Computed values

| crystal | symmetry | case | method | work function [eV] |
|---|---|---|---|---|
| Ca2MgCu2(11-1) slab | C2/c | - | r²SCAN | 3.0 |
| Sr3Bi4(112) slab | Cmcm | - | r²SCAN | 3.6 |
| Nb5Ge4(101) slab | Pnma | - | r²SCAN | 4.2 |
| LuRh | Pm-3m | (111) surface | r²SCAN | 3.5 |